* Fm-3m Na2O(110) on I-42d CuGaSe2(110): r²SCAN+rVV10 work of separation per unit area 1.36 J/m2, minimum distance across the interface d_min 1.88 Å, potential step due to the interface dipole -3.15 eV
* BaS(100) [Fm-3m] on top of P(010) [Cmce]: r²SCAN+rVV10 work of separation per unit area 0.518 J/m2, minimum distance across the interface d_min 3.30 Å, potential step due to the interface dipole -0.699 eV
* CoSi2(111) [Fm-3m] deposited on Bi2O2Se(101) [I4/mmm]: r²SCAN+rVV10 with HSE06 band edges (remark: this method failed a lab check: a barrier's change between two metals on one substrate) n-type Schottky barrier -0.292 eV, p-type Schottky barrier 1.24 eV
* Al(110) [Fm-3m] on top of In2Se3(10-10) [P61]: r²SCAN+rVV10 (remark: this method failed a lab check: work of separation) work of separation per unit area 0.976 J/m2
* Zn0.75Mg0.25Se/Ge interface on a (110) Ge0.875Sn0.125 substrate: HSE06 + spin-orbit coupling VBO (Zn0.75Mg0.25Se − Ge) -1.81 eV, theoretical energy gap of Zn0.75Mg0.25Se 2.47 eV, theoretical energy gap of Ge 0.335 eV
* Li(111) [Im-3m] on top of MoO2(101) [P42/mnm], fit 3: r²SCAN+rVV10 work of separation per unit area 3.07 J/m2, minimum distance across the interface d_min 1.82 Å
* Pmmn Cu3Sn(001) on Cmcm HfGe2(021): r²SCAN+rVV10 work of separation per unit area 1.61 J/m2, minimum distance across the interface d_min 2.40 Å, contact potential difference Φ(Cu3Sn) − Φ(HfGe2) -0.170 eV
* Fm-3m LaBi(100) on Pnna GeAsSe(001): r²SCAN+rVV10 with HSE06 band edges (remark: this method failed a lab check: a barrier's change between two metals on one substrate) n-type Schottky barrier 0.416 eV, p-type Schottky barrier 1.86 eV